orthorhombic NiGe, (1 0 0) face, 5.3 Å thick film by DFT (r2SCAN) (remark: doubtful) => DOS within ~0.2 eV of E_F 0.456 states/eV per atom